compound	symmetry	system	theory	result
GaTi6Zn	P4/mmm	-	HSE	DOS within ~0.4 eV of E_F 0.747 states/eV per atom
Ca2MgGa3Al4	P-4m2	neutral B interstitial, 30-atom cell	HSE	DOS within ~0.4 eV of E_F 0.234 states/eV per atom
NbS8SnW2	P3m1	-	rev-vdW-DF2	DOS within ~0.4 eV of E_F 0.240 states/eV per atom
AgAu2In2Sn	P-4m2	-	vdW-DF2	DOS within ~0.4 eV of E_F 0.353 states/eV per atom
La5SnZn2	I4/mcm	neutral La vacancy (14-fold site), 32-atom cell	MS-PBEl	DOS within ~0.4 eV of E_F 1.211 states/eV per atom
GaMg8	I4/mmm	-	HSE	DOS within ~0.4 eV of E_F 0.340 states/eV per atom
ordered Hf0.5Ti0.5N	I4_1/amd	-	r²SCAN	DOS within ~0.4 eV of E_F 0.389 states/eV per atom
CSi5	P-4m2	B dopant on a C site, 1 in 8	HSE	DOS within ~0.4 eV of E_F 0.067 states/eV per atom
Al2MnPd	P4/mmm	neutral Al-on-Mn antisite, 32-atom cell	AM05	DOS within ~0.4 eV of E_F 0.496 states/eV per atom; spin polarization P close to the Fermi level -18.26 %; net spin magnetisation per cell 15.81 μ_B; largest single-site spin moment (m_max) 2.450 μ_B
Co3Ni	Pm-3m	-	SCAN	DOS within ~0.4 eV of E_F 0.780 states/eV per atom; spin polarization P close to the Fermi level -67.21 %; largest single-site spin moment (m_max) 1.937 μ_B
Au5SbSi	P4/mmm	-	LDA	DOS within ~0.4 eV of E_F 0.285 states/eV per atom
Ti2Ge	I4/mmm	-	GGA-PBEsol	DOS within ~0.4 eV of E_F 0.902 states/eV per atom